With r²SCAN, we obtain for huntite-type YGa3(BO3)4 in R32, rhombohedral a specific heat c_v at 298 K of 0.579 J g⁻¹ K⁻¹.
With r²SCAN, we obtain for InAl3P4 in P-43m, cubic a specific heat c_v at 298 K of 0.526 J g⁻¹ K⁻¹.
Calculations on CaNiF6 in R-3, rhombohedral with r2SCAN+U yield a specific heat c_v at 298 K of 0.747 J g⁻¹ K⁻¹.
With r²SCAN, we obtain for chalcopyrite GaAlP2 a specific heat c_v at 298 K of 0.530 J g⁻¹ K⁻¹.
Calculations on LaAuO in P4/nmm, tetragonal with r²SCAN yield a specific heat c_v at 298 K of 0.193 J g⁻¹ K⁻¹.
Calculations on SrCa2BiN in P4/mmm, tetragonal with r2SCAN+rVV10 yield a specific heat c_v at 298 K of 0.295 J g⁻¹ K⁻¹.
With r²SCAN, we obtain for BaZr2F10 in C2/c, monoclinic a specific heat c_v at 298 K of 0.537 J g⁻¹ K⁻¹.
Calculations on NH4Co(HCO2)Cl2 in C2/c, monoclinic with r2SCAN+U+rVV10 yield a specific heat c_v at 298 K of 0.853 J g⁻¹ K⁻¹.
With r²SCAN, we obtain for Ba3LaRhO6 in R-3c, rhombohedral a specific heat c_v at 298 K of 0.317 J g⁻¹ K⁻¹.
With r2SCAN+rVV10, we obtain for NH4Al(CO3)(OH)2 in Pnma, orthorhombic a specific heat c_v at 298 K of 1.13 J g⁻¹ K⁻¹.
With r²SCAN, we obtain for CaZn2Si2O7·H2O in Aea2 a specific heat c_v at 298 K of 0.676 J g⁻¹ K⁻¹.
With r2SCAN+U, we obtain for SrMo2O2(P2O7)2 in P21/c, monoclinic a specific heat c_v at 298 K of 0.564 J g⁻¹ K⁻¹.
Calculations on alpha-MnF4 with r2SCAN+U yield a specific heat c_v at 298 K of 0.738 J g⁻¹ K⁻¹.
With r²SCAN, we obtain for CuMg2V2O8 in P21/c, monoclinic a specific heat c_v at 298 K of 0.688 J g⁻¹ K⁻¹.
Calculations on BaSrAg2S2F2 in P4mm, tetragonal with r²SCAN yield a specific heat c_v at 298 K of 0.347 J g⁻¹ K⁻¹.
Calculations on MgMnCr4Se8 in F-43m, cubic with r²SCAN yield a specific heat c_v at 298 K of 0.353 J g⁻¹ K⁻¹.